Computed values

r²SCAN+U predicts that BaV$_{10}$O$_{17}$ (C2/c, #15) has a slope of E$_g$ versus pressure of -13.1 meV/GPa, a theoretical bandgap volume deformation potential α$_V$ of 2.30 eV, a theoretical dE_g^dir/d ln V of 2.27 eV, a relative change in magnetic moment per unit volumetric strain, (dM/M)/(dV/V) of 0.24 and a bulk modulus of 175 GPa.